Compound & Space group & System & Theory & Remark & Result \\
\hline
HgZnSe2 & Pmn21 & holes & HSE06 with spin–orbit coupling & - & maximum PF/τ at room temperature 4.0 ×10¹⁰ W/(m K² s); maximum PF/τ at 600 K 11 ×10¹⁰ W/(m K² s); maximum PF/τ at 900 K 22 ×10¹⁰ W/(m K² s) \\
MgSrBaP2 & Cmc21, orthorhombic & electrons & r²SCAN with spin–orbit coupling & - & maximum PF/τ at room temperature 4.1 ×10¹⁰ W/(m K² s); maximum PF/τ at 600 K 14 ×10¹⁰ W/(m K² s); maximum PF/τ at 900 K 29 ×10¹⁰ W/(m K² s) \\
Ba3CdTa2O9 & P-3m1 & holes & r²SCAN with spin–orbit coupling & - & maximum PF/τ at room temperature 48 ×10¹⁰ W/(m K² s); maximum PF/τ at 600 K 76 ×10¹⁰ W/(m K² s); maximum PF/τ at 900 K 78 ×10¹⁰ W/(m K² s) \\
Zn7MgO8 & P3m1, trigonal & holes & HSE06 with spin–orbit coupling & - & maximum PF/τ at room temperature 14 ×10¹⁰ W/(m K² s); maximum PF/τ at 600 K 37 ×10¹⁰ W/(m K² s); maximum PF/τ at 900 K 56 ×10¹⁰ W/(m K² s) \\
In6Ba4O13 & Iba2, orthorhombic & electrons & HSE06 with spin–orbit coupling & - & maximum PF/τ at room temperature 2.2 ×10¹⁰ W/(m K² s); maximum PF/τ at 600 K 5.9 ×10¹⁰ W/(m K² s); maximum PF/τ at 900 K 10 ×10¹⁰ W/(m K² s) \\
AgIrS2O8 & C2/m, monoclinic & electrons & r²SCAN with spin–orbit coupling & - & maximum PF/τ at room temperature 28 ×10¹⁰ W/(m K² s); maximum PF/τ at 600 K 46 ×10¹⁰ W/(m K² s); maximum PF/τ at 900 K 52 ×10¹⁰ W/(m K² s) \\
HgAg2SiSe4 & I-42m, tetragonal & electrons & r²SCAN with spin–orbit coupling & The undoped crystal's own electrons and holes change the coefficient by 10 μV/K or more up to 10¹⁸ per cm³ at 600 K and up to 10¹⁹ at 900 K, and the second set's often at heavier doping and lower temperature too. Those values hang on the gap, and on giving electrons and holes the same relaxation time. r2SCAN usually makes a gap too narrow. HSE06 gives these bands a gap of 0.94 eV & max. power factor/τ (Seebeck magnitude ≥ 100 μV/K, T = 600 K) 3.1 ×10¹⁰ W/(m K² s); max. power factor/τ (Seebeck magnitude ≥ 100 μV/K, T = 900 K) 10 ×10¹⁰ W/(m K² s) \\
GaCuTeSe & Cc, monoclinic & electrons & HSE06 with spin–orbit coupling & - & max. power factor/τ (Seebeck magnitude ≥ 100 μV/K, T = 300 K) 1.3 ×10¹⁰ W/(m K² s); max. power factor/τ (Seebeck magnitude ≥ 100 μV/K, T = 600 K) 10 ×10¹⁰ W/(m K² s) \\